Calculated properties

Kr (space group P63/mmc) by HSEsol => electron effective mass 0.52 m_0 [measured: Kr (solid, Fm-3m): electron mass = 0.5 m_e (from Wannier series of methyl iodide impurity, impurity absorption spectra)]
cadmium titanium oxide (Cd6TiO8) (space group Fm-3m), at 2 GPa by GLLB-SC (remark: doubtful: the differences between the cells may be largely numerical noise or rounding) => electron effective mass 0.26 m_0
C10HgMn2O10 (space group P-1) by rVV10 (remark: doubtful) => electron effective mass 3.81 m_0
SiH4 (space group C2/c) by r²SCAN+D3(BJ) => electron effective mass 0.64 m_0
Mg3TeSe2 (space group Immm), +2% biaxial strain in the (010) plane, other dimensions held by WC => electron effective mass 0.25 m_0
α-quartz SiO2, +4.5% shear strain between [0001] and [11-20] by HSE06 hybrid DFT => electron effective mass 0.51 m_0 [measured: SiO2 (amorphous): electron mass = 0.5 m_e (film, tunnelling effective mass, thermally grown thin oxide, Fowler-Nordheim tunnelling)]
ordered Rb0.5K0.5PbP (space group P3m1) by DFT (PBEsol) => electron effective mass 0.23 m_0
potassium gold gallium fluoride (K2AuGaF6) (space group C2/m) by HSE12s => electron effective mass 0.86 m_0
ScBaSiF (space group P4/nmm) by DFT (PBEsol) => electron effective mass 2.32 m_0
chalcopyrite ZnGeP2, -1.5% biaxial strain in the (110) plane, other dimensions held by vdW-DF2 => electron effective mass 0.06 m_0
ordered Sn0.5Ge0.5S0.5Te0.5 (space group Pm), -3% uniaxial strain along [010] by r²SCAN+rVV10 => electron effective mass 0.30 m_0
ordered Hf0.25Zr0.75O2 (space group P1), +1.5% biaxial strain in the (001) plane by r²SCAN+rVV10 (remark: doubtful) => electron effective mass 1.86 m_0